DFT results

Compound & Case & Functional & Remark & Result \\
\hline
In substituting for Si at the TiSi(001)/Si(111) interface & areal density 1.95 × 10¹⁴ cm⁻² & r2SCAN meta-GGA & a nearly equal site gives another shift; the contact is strongly strained; an idealized interface; this method failed its lab check & energy for Si-site substitution in the TiSi interior with respect to the main interfacial site 0.96 eV \\
crystalline Ir$_3$Pt/Al$_2$O$_3$ interface, with 4.5 O/nm² at the interface & - & r2SCAN meta-GGA & a learned potential made the glass & separated-electrode WF 6.224 eV; unrelaxed interfacial separation energy per unit area 1.646 J m-2 \\
film of stannite-type Ag$_2$ZnSnS$_4$(001) on layered perovskite Ca$_3$Ti$_2$O$_7$(100) & - & r2SCAN+rVV10 with HSE06 band edges & - & valence band offset of the film with respect to the substrate 1.15 eV; conduction band offset of the film with respect to the substrate -1.56 eV \\
film of tetragonal AgLaOS(001) on tetragonal MgSiAs$_2$(001) & - & r2SCAN+rVV10 with HSE06 band edges & - & valence band offset of the film with respect to the substrate -0.51 eV; conduction band offset of the film with respect to the substrate 0.12 eV \\
tetragonal ZrSiSe(001) deposited on rock-salt NiO(100) & - & r2SCAN+rVV10 & this method failed a lab check: work of separation & work of separation (WoS) 0.57 J m-2 \\
TiC(100)/1L-SnS junction & - & r2SCAN+rVV10 with HSE06 band edges & this method failed a lab check: a barrier's change between two contacts, against spectra & n-type Schottky barrier height 1.405 eV; p-type Schottky barrier height 0.733 eV \\
SnS on GaTe & - & r2SCAN+rVV10 with HSE06 band edges & - & conduction band offset of the top layer with respect to the bottom layer 0.593 eV \\
crystalline W$_3$MoN$_4$/HfO$_2$ interface, with 7 O/nm² at the interface & - & r2SCAN with HSE06 band edges & a learned potential made the glass; doubtful & p-type Schottky barrier height 2.825 eV \\
interface between ScRu and α-Ga$_2$O$_3$(0001) & - & r2SCAN meta-GGA & - & interfacial energy -1.03 J m-2 \\
Si-site Al at the interface of TiSi$_2$(111) (C54 structure) with silicon (001) & areal density 1.12 × 10¹⁴ cm⁻² & r2SCAN meta-GGA & an idealized interface; this method failed its lab check & impurity energy on the silicon sublattice deep inside the C54-TiSi$_2$ layer, measured from the main interface site 0.66 eV \\
hexagonal Sr(10$\bar{1}$0) contact to cubic RbBr(100) & - & r2SCAN+rVV10 with HSE06 band edges & this method failed a lab check: a barrier's change between two metals on one substrate & n-type Schottky barrier height 0.32 eV; p-type Schottky barrier height 5.04 eV \\
H in Ru at 850 K & - & r2SCAN meta-GGA & - & ΔE$_{seg}$ (deepest site) -0.271 eV; change in crystal volume due to one solute atom 2.203 Å³ \\
GaAs0.375Sb0.625/InAs0.4375Sb0.5625 on GaSb(001) & - & HSE06 + spin-orbit coupling & a layer has next to no gap & conduction band offset of the second layer with respect to the first layer -0.211 eV; valence band offset of the first layer with respect to the second layer -0.026 eV; calculated band gap E$_g$ of the first layer 0.254 eV; calculated band gap E$_g$ of the second layer 0.017 eV \\
Al(001) on rock salt-structured VN(001) & - & r2SCAN+rVV10 & - & metal–substrate distance 2.23 angstrom \\
BeGeO$_3$ gate dielectric on GaN & - & dielectric-dependent PBE0 & a learned potential made the glass & calculated insulator bandgap E$_g$ 6.838 eV \\
P-6m2 MoC(11-20) on Pbcn CaNb2O6(100) & - & r2SCAN+rVV10 & this method failed a lab check: work of separation & work of separation (WoS) 1.33 J m-2 \\
P-3m1 PtSe2(0001) on Pm-3m SrTiO3(100) & - & r2SCAN+rVV10 & this method failed a lab check: work of separation & work of separation (WoS) 0.44 J m-2 \\
Al in place of Si at the interface of NiSi(212) on Si(001) & 1.69×10¹⁴ per cm² & HSE06 hybrid DFT & a nearly equal site gives another shift; the contact is strongly strained; an idealized interface; the same calculation in r2SCAN failed its lab check & energy with respect to the main interfacial site when replacing Si in the silicon interior 1.71 eV; relative energy (Si site in the 3rd Si atomic layer vs. main interface site) 1.04 eV; energy for Si-site substitution in the second NiSi atomic layer with respect to the main interfacial site 0.00 eV; ΔE vs. main interface site (Si site, 3rd atomic layer of NiSi) 0.01 eV; energy for Si-site substitution in the NiSi interior with respect to the main interfacial site 0.20 eV \\
R3m NiS(02-21) on F-43m LiAlGe(110) & - & r2SCAN+rVV10 & - & shortest nearest-neighbor distance across the interface 2.28 angstrom; interfacial dipole 1.52 eV \\
Ru$_3$Os/HfO$_2$ interface & - & r2SCAN meta-GGA & a learned potential made the glass & separated-electrode WF 4.594 eV; unrelaxed interfacial separation energy per unit area 2.021 J m-2 \\
orthorhombic AlInN$_2$(100) [wurtzite (11-20)] deposited on CrVO4-type InVO$_4$(011) & - & r2SCAN+rVV10 & - & work of separation (WoS) 2.34 J m-2; shortest nearest-neighbor distance across the interface 1.75 angstrom; interfacial dipole -1.16 eV \\
film of tetragonal ZnGeAs$_2$(110) on tetragonal InGaAs$_2$(112) [zincblende (110)], fit 2 & - & r2SCAN+rVV10 with dielectric-dependent hybrid r2SCAN band edges & not checked against measurements & valence band offset of the film with respect to the substrate 0.03 eV; conduction band offset of the film with respect to the substrate 0.42 eV \\
orthorhombic TiSi(001) deposited on orthorhombic RuAs$_2$(001) & - & r2SCAN+rVV10 & this method failed a lab check: work of separation & work of separation (WoS) 2.81 J m-2 \\
Pm-3m HoMg(111) on Fd-3m Ge(111) & - & r2SCAN+rVV10 with HSE06 band edges & this method failed a lab check: a barrier's change between two metals on one substrate; 4f levels left out & n-type Schottky barrier height 0.39 eV; p-type Schottky barrier height 0.28 eV \\
Hf$_{0.8}$Y$_{0.2}$O$_{1.16}$N$_{0.5}$ gate dielectric on 1L-WSe$_2$ & - & r2SCAN with hybrid band edges & a learned potential made the glass; this method failed its lab check & conduction-band offset ΔE$_c$ (barrier for electrons) 1.687 eV; valence-band offset ΔE$_v$ (barrier for holes) 0.821 eV \\
P21/c La2Si2O7(001) on Fm-3m Pt(100) & - & r2SCAN+rVV10 & an idealized interface; this method failed its lab check & inverse interface capacitance (electronic and ionic response) 2.4 m²/F; ΔEOT (relaxed ions) 0.8 angstrom \\
B1 KF(100) deposited on rhombohedral KErS$_2$(10$\bar{1}$4) & - & r2SCAN+rVV10 & - & work of separation (WoS) 0.44 J m-2; shortest nearest-neighbor distance across the interface 2.22 angstrom; interfacial dipole -2.12 eV \\
RhSb on Ge(001) & - & r2SCAN with HSE06 band edges & this method failed its lab check & n-type Schottky barrier height 0.69 eV; p-type Schottky barrier height -0.04 eV \\
film of orthorhombic Ca$_2$SnO$_4$(010) on tetragonal NbO$_2$(100) & - & r2SCAN+rVV10 with HSE06 band edges & - & valence band offset of the film with respect to the substrate -3.58 eV; conduction band offset of the film with respect to the substrate -0.62 eV \\
interface between TiRh$_3$ and AlGaAs$_2$(110) & - & r2SCAN meta-GGA & - & interfacial energy 0.45 J m-2 \\
film of hexagonal WSe$_2$(0001) on monoclinic ZrS$_3$(001) & - & r2SCAN+rVV10 with HSE06 band edges & - & valence band offset of the film with respect to the substrate 1.50 eV; conduction band offset of the film with respect to the substrate 0.95 eV \\
interface between Zr and BP(110) & - & r2SCAN with HSE06 band edges & this method failed a lab check: a barrier's change between two contacts on one III–V crystal; this method failed a lab check: a barrier's change between two nitrides or other such compounds on Si or Ge & n-type Schottky barrier height 1.05 eV; p-type Schottky barrier height 0.90 eV \\